Computed values

amorphous InGaZnO4 with 6.9 OH per nm², surface In atom (bonded to 4 O, and to 2 F of the adsorbate; 1.2 Å below the adsorbate-free surface's top heavy atom) beside reacted ClF3 (split into ClF2O (with O from the slab, on In) and F (on In)), coverage 0.86 per nm² / HSE06 ΔSCF on r2SCAN+rVV10 geometries (remark: its lab check passed, but had no case like this; one small patch, and a learned potential made the glass; the surface is metastable, as it has a lower form; its calibration, in a metal, may not carry over; other products may be lower) / In 3d5/2 core ionization energy (relative to the vacuum level of the surface with no adsorbate, calibrated using one experimental peak): 449.38 eV
hydroxylated bixbyite In2O3(111), with 3.4 bridging OH per nm², surface In atom (bonded to 5 O, and to S of the adsorbate; 1.4 Å below the adsorbate-free surface's top heavy atom; one of 2 alike) beside the adsorbed product of the step OH* + EtSH → SEt* + H2O, coverage 0.56 per nm² / HSE06 ΔSCF on r2SCAN+rVV10 geometries (remark: its lab check passed, but had no case like this; its calibration, in a metal, may not carry over; the product may have lower forms) / In 3d5/2 core ionization energy (relative to the vacuum level of the surface with no adsorbate, calibrated using one experimental peak): 448.39 eV